PET-OMat-S (machine-learned potential) run on orthorhombic CaLaIn4 (Imm2, No. 44) finished: volume = 28.2 Å³/atom